Simulation summary

AuCuSn2 in P-3m1, #164, point defect v_Cu[0] (next to 1 Au, 1 Cu and 6 Sn), supercell of 36 atoms; DFT (PBEsol); N(E) within ~0.4 eV of E_F: 0.351 states/eV per atom
Mg3Pd4In2 in P-3m1, #164, point defect Ga_In, 1 out of 8; HSE06 hybrid DFT; N(E) within ~0.4 eV of E_F: 0.309 states/eV per atom
Co5Ag3 in P1, Au substituting for Ag (next to 6 Ag and 6 Co), 1 in 12; r2SCAN meta-GGA; N(E) within ~0.4 eV of E_F: 0.738 states/eV per atom; spin polarization near the Fermi level: -65.47 %; total magnetic moment per cell: 36.84 μB; largest single-site spin moment (m_max): 1.967 μB
Sc3Ir3Ge2Si in P31m, Pt substituting for Ir, 1 in 9; r²SCAN-L; N(E) within ~0.4 eV of E_F: 0.359 states/eV per atom
MoPt4 in C2/m, #12, point defect Zn_Pt, 1 out of 24; HSE12s; N(E) within ~0.4 eV of E_F: 0.561 states/eV per atom
Cu2La2O5 in Pbam, B-for-Cu substitution, 1 in 8; HSE06 hybrid DFT; N(E) within ~0.4 eV of E_F: 0.120 states/eV per atom
ordered Ge0.375Sn0.625 in Fmm2, #42; r2SCAN meta-GGA; N(E) within ~0.4 eV of E_F: 0.069 states/eV per atom
NaCu4S4 in P-3m1, #164, point defect Cl_S (next to 3 Cu and 1 S), doped with 25% chlorine; DFT (PBEsol); N(E) within ~0.4 eV of E_F: 0.687 states/eV per atom